DFT results

PBEsol + defect scattering theory gives a substitutional Ir atom in Rh [Fm-3m, no. 225] (remark: spin-orbit coupling would change it) a residual resistivity per atomic percent in the dilute limit of 0.155 μΩ cm per at.%.

optB88-vdW//r2SCAN+rVV10 gives the reaction N-H* + MoCp2H2 → N-MoH2(C5H5)* + CpH (MoCp2H2 = bis(cyclopentadienyl)dihydridomolybdenum) at a full inhibitor layer of acetylacetone (enol) (bound by Hacac + NH2* → C5H7O2* + NH3; 3.4 per nm²), less one molecule per cell, on amorphous Si3N4 with 4.3 NH2 and 4.3 NH per nm² (1.16 nm² cell) (remark: not checked against measurements; a spectator ligand has slipped on or left its metal; its edge-sharing tetrahedra may be unusually reactive; one patch of a glass that a learned potential made; the slab has a lower form) an apparent barrier (transition state vs. separated reactants) of 2.24 eV, a surface reaction barrier starting from the adsorbed state of 3.17 eV and a shift of the transition-state energy by the inhibitor, inhibited less uninhibited surface, each at its best site of 1.12 eV.

RPBE//rev-vdW-DF2 predicts that the reaction 3 Rh(CH2CHCH2)(CO)2(g) + 4 SiH3CH3(g) → Rh3Si4(s) + 13/3 CH3CHCH2(g) + 6 CO(g) + 13/2 H2(g) (remark: this method missed its lab check, putting depositions too far uphill) has a reaction energy without zero-point or thermal corrections of 0.20 eV, a reaction Gibbs energy at 200 °C with all gaseous species at partial pressures of 1 bar of -6.06 eV, a reaction Gibbs energy at 300 °C with all gaseous species at partial pressures of 1 bar of -7.24 eV and a reaction Gibbs energy at 400 °C with all gaseous species at partial pressures of 1 bar of -8.42 eV.

optB88-vdW//rev-vdW-DF2 gives the reaction MoH2(Cp)* → MoH(Cp)* + H* on Mo(111) (remark: the same calculation in rev-vdW-DF2 missed its lab check) an energy barrier for the surface reaction from the adsorbed initial state of 0.12 eV.

rev-vdW-DF2//r2SCAN+rVV10 gives Rh(acac)3 adsorbed on α-Al2O3(0001), hydroxylated to 15.3 bridging OH per nm² (coverage 0.73 per nm², intact) (remark: not checked against measurements) an adsorption energy E_ads (negative = exothermic) of -0.73 eV.

RPBE//rev-vdW-DF2 predicts that the bond scission of adsorbed Ru(CH2CHCHCH2) that gives Ru(CH2CHCHCH)* and H* on ruthenium (0001) has an energy barrier for the surface reaction from the adsorbed initial state of 0.51 eV.

CCSD(T)-corrected RPA+rSE//r2SCAN+rVV10 predicts that EtOH adsorbed on α-cristobalite SiO2(101) with 4.9 Si-CH3 per nm² (coverage 0.61 per nm², intact) (remark: not checked against measurements) has an adsorption energy E_ads (negative = exothermic) of -0.37 eV.

r2SCAN meta-GGA predicts that the recoil ejection of F from the surface of (100)-oriented Si slab with a 2×1 reconstruction and every dimer atom singly terminated by F (kick 25° from the outward normal at a random open azimuth to the F atom, which has 1 F-Si bond to the surface and is outermost, 1.18 nm² cell at 0 K) has an interatomic distance in the F–Si bond to the surface before momentum transfer of 1.61 Å and a pre-recoil Bader charge QB of the F that receives the kick of -0.85 e.

r2SCAN+rVV10 predicts that wurtzite GaN with Gd on 33.3% of the cation sites ((0001) film at -2% biaxial strain, one quasi-random Ga32Gd16N48 cell, single domain) has a clamped-ion piezoelectric stress constant e33 of -0.98 C m⁻², a piezoelectric tensor component e33, internal-displacement contribution of 1.98 C m⁻² and a C33 at fixed internal atomic coordinates of 352 GPa.

r2SCAN on r2SCAN+rVV10 geometries predicts that a surface Co atom (bonded to 9 Co, and to Al of the adsorbate; level with the adsorbate-free surface's top heavy atom; one of 3 alike) beside reacted AlMe3 (split into CH3Al (on Co) and 2 × CH3 (on Co)) on clean Co(0001) surface (coverage 1.19 per nm²) (remark: other products may be lower) has an atoms-in-molecules (AIM) charge on Co in the ground state of -0.38 e, a net Bader charge of the core-ionized cobalt atom, core-hole charge included of -0.37 e, a local spin magnetic moment on Co in the ground state of 1.71 μ_B and a site-resolved Co spin moment after core-hole creation of 0.39 μ_B.

DFT-LDA gives wurtzite Al0.75Sc0.25N doped with 8.33% La on the cation sites ((0001) film at +3% biaxial strain, one quasi-random Al32Sc12La4N48 cell, uniform polarization reversal through the layered hexagonal structure) (remark: the same calculation in r2SCAN+rVV10 missed its lab check; real films switch at far lower fields) a theoretical intrinsic coercivity from the steepest slope of the polarization-reversal path, forward of 15.0 MV/cm and an intrinsic coercive field from the maximum slope of the switching path, backward of 13.1 MV/cm.

r2SCAN+rVV10 predicts that monoclinic P21/c ZrO2 with 12.5% cation-site Sm doping and 3.12% of O sites vacant for charge compensation (stress-free, one quasi-random Zr28Sm4O62 cell) has a mean Born effective charge on Sm atoms of 4.07 e, a mean Born effective charge on Zr atoms of 5.24 e and a mean Born effective charge on O atoms of -2.63 e.

ωB97M-V//ωB97X-D3(BJ) predicts that gaseous Mo(C6H6)(CO) (name: (benzene)(carbonyl)molybdenum) has a lowest-energy spin multiplicity of 1.

RPBE//rev-vdW-DF2 predicts that CH3C(C)CH on Si-terminated Mo3Si(110) (remark: the same calculation in rev-vdW-DF2 missed its lab check) has a ΔEf [CH4(g)/H2(g) reference] of 4.84 eV.

LC-ωPBE-D3(BJ)/SMD//B3LYP-D4 predicts that the Ge–H bond-breaking reaction between the OH⁻ anion and the Ge model cluster GeH(GeH3)2-H with water as solvent (no further explicit waters, etchant at 1 mol/L, direct path with no adduct) (remark: this method missed its lab check; with so few waters the separated reactants lie too high, so the etchant seems too reactive) has a G(reactant complex) − G(separated reactants) at 25 °C of 15.4 kJ/mol, a Gibbs energy with respect to the infinitely separated reactants of the intermediate with the bond cleaved and a new group attached to the centre at 25 °C of 76.1 kJ/mol, a ΔG‡(TS2, H transfer) measured from the separated reactants at 25 °C of 78.8 kJ/mol and a product-complex free energy at 25 °C, referenced to the free reactants of 19.2 kJ/mol.

r2SCAN meta-GGA gives slip along [100] on the (010) plane of PtSi [Pnma, no. 62] (between atomic planes 1.80 Å apart, axes b < a < c) (remark: not checked against measurements) a γus (normal relaxation only) of 1800 mJ/m², a normalized displacement at the GSFE curve maximum, with atoms relaxed only normal to the fault plane of 0.34 and an ideal shear strength (atoms relaxed only normal to the slip plane) of 15.21 GPa.

HSE06 hybrid DFT predicts that an N atom (bonded to 3 Si at 1.74 to 1.79 Å; 2.7 Å into the amorphous Si3N4 from the interface) in a stack of structural model 2 of the SiO2 film on Si3N4 (remark: one small model of the interface) has a ground-state N partial charge from intrinsic atomic orbitals of -1.11 e.

r2SCAN meta-GGA gives C interstitial at the coincidence-site-lattice interface between CoAl(110) and Si-terminated 3C-SiC(111) (one solute atom per 0.90 nm², matched at 8:11 surface cells, rotated by 12.4°, SiC strained by 3.1% and -3.3%) (remark: this method missed its lab check; an idealized interface, with no sites tried inside the SiC; the host has moments that may be an artifact; may not be fully relaxed; the interface was relaxed in a higher electronic state; includes a transfer of charge that parted faces wouldn't have) a Rice-Wang strengthening energy per solute atom (positive = strengthening, negative = embrittling), solute remaining on the SiC surface of -0.47 eV and a segregation-induced change in W_sep per unit area (solute staying on the SiC fracture surface) of -0.08 J m-2.

ωB97M(2)//PBE0-D3(BJ) gives the gas-phase reaction Ga(OtBu)3 + H2S → Ga(OtBu)2(SH) + tBuOH (remark: not checked against measurements; the reactants first form a complex; the barrier from the reactants' complex may be much higher) a single-step enthalpy barrier at 298 K from separated reactants of -17.4 kJ/mol.

r2SCAN-D4/SMD//B3LYP-D4 predicts that OH⁻-mediated Ge–O bond scission in the GeO2 model cluster Ge(OH)F2-OGe(OH)3 in water (3 further explicit waters, etchant at 1 mol/L, associative path) (remark: this method missed its lab check) has a ΔG(TS5) vs. separated reactants (2 H transfers, 25 °C) of -63.2 kJ/mol, a relative free energy ΔG of the adduct IM5 at 25 °C (separated reactants taken as zero) of -74.8 kJ/mol, a G_rel of the 6th TS (Ge–O bond scission, T = 25 °C, zero at separated reactants) of -72.6 kJ/mol and a product-complex free energy at 25 °C, referenced to the free reactants of -103.5 kJ/mol.

collision-limit rate theory on PBE0-D3(BJ)//ωB97X-D3(BJ) predicts that MoO2Br2 + BH3 → MoH(O)2Br + BH2Br (gas-phase ligand exchange) (remark: not checked against measurements; no saddle was found, and the real rate may be far lower) has an upper bound on log10 k_HPL at 100 °C (k in cm³/molecule/s) of -14.5, an upper bound on log10 k_HPL at 200 °C (k in cm³/molecule/s) of -13.1, an upper bound on log10 k_HPL at 300 °C (k in cm³/molecule/s) of -12.2 and an upper bound on log10 k_HPL at 400 °C (k in cm³/molecule/s) of -11.5.

DFT (PBEsol) gives SrIn4 [C2/m, no. 12] (r2SCAN structure, axes b < c < a) a ratio λ/⟨σ⟩ of mean free path to direction-averaged conductivity (constant λ) of 22.5 ×10⁻¹⁶ Ω m².

binary-encounter-Bethe (BEB) theory on Hartree-Fock orbitals with an ωB97M-V threshold predicts that gaseous SnHBr2 (name: dibromohydridotin) (remark: not checked against measurements) has a maximum total ionisation cross section by electron impact of 12.2 Å² and an E(σ_max) for electron-impact ionization of 58 eV.

ωB97M-V//ωB97X-D3(BJ) predicts that gaseous CH2=CHCN (name: acrylonitrile) has a change in cation energy upon geometry optimization from the neutral structure of -0.19 eV.

r2SCAN with semicore states gives a Zn atom (bonded to 4 O at 1.89 to 2.03 Å) in amorphous mixed oxide of indium, gallium and zinc in the atomic proportions 1:1:4 (defect-free, quenched sample 4) (remark: such values missed their lab check; a learned potential made the glass; the sign means little, as η is near 1) a ⁶⁷Zn quadrupolar coupling constant C_Q of -22.4 MHz.

r2SCAN with HSE06 band edges gives Ni at the Al position in B3 AlAs (remark: less sure for a partly filled d or f shell; this method missed its lab check) a (0/−) level relative to the valence band maximum of 0.87 eV and a (0/−) level's depth below the conduction band minimum of 1.22 eV.

rev-vdW-DF2 gives CH2CNHCH2 adsorbed on Co/Si-terminated CoSi(100) a net atoms-in-molecules (AIM) charge of the adsorbate of -1.12 e, a change in work function due to adsorption of one adsorbate per 1.17 nm² of -0.75 eV and a highest unscaled harmonic adsorbate frequency ω_max of 3355 cm^-1.

ωB97M-V/C-PCM//B3LYP-D4 predicts that the aqueous cleavage of the Sb-O bond of Sb(OH)2-OSb(OH)2 (a cluster model of the native oxide of a III-V compound of Sb) by OH⁻ (3 further explicit waters, etchant at 1 mol/L, associative path) (remark: this method missed its lab check; the change with temperature is unreliable) has a log₁₀(k_TST/s⁻¹) per bond (80 °C, [etchant] = 1 M) of 8.5.

transition-state theory on HSE06-D3(BJ)//r2SCAN+rVV10 (no better than guessing on published processes) predicts that the initial uptake of tetrakis(ethylmethylamido)hafnium with no inhibitor on amorphous WO3 with 4.1 OH per nm² (a model of tungsten's native oxide) versus amorphous SiO2 with 4.1 OH per nm² (precursor at 10 Pa) (remark: r2SCAN+rVV10 missed its lab check on sticking probabilities; first steps on ideal surfaces, not a film's selectivity; one patch of a glass that a learned potential made; the slab has a lower form; this approach missed its lab check on selectivity; uptake on SiO2 may be too high; uptake on oxidised W may be too high) has a decades of uptake selectivity, oxidised W over SiO2, at 150 °C of 0.0, a decades of uptake selectivity, oxidised W over SiO2, at 250 °C of 0.0 and a decades of uptake selectivity, oxidised W over SiO2, at 350 °C of 0.0.

r2SCAN+rVV10 gives the Co_3 cluster on H-terminated Si0.5Ge0.5(100)-(2×1) (one H per dimer atom) (lowest form found, including any reaction with the surface) (remark: this method missed its lab check; an atom lies within the surface; it reacts with the surface, and a lower structure may well be missing; its magnetic state differs between methods; the reference is hcp Co, though this method puts fcc lower) an energy per atom relative to the bulk metal of 1.31 eV.

ωB97M-V//ωB97X-D3(BJ) predicts that the gas-phase dissociation CuCp(thf) → CuCp + THF (thf: tetrahydrofuran) (remark: not checked against measurements) has a dissociation energy at 0 K of 1.05 eV.

B2GP-PLYP-D3(BJ)//ωB97X-D3(BJ) predicts that the dissociation of gaseous SiCl into Si and Cl atoms (remark: not checked against measurements) has a dissociation energy at 0 K of 4.33 eV.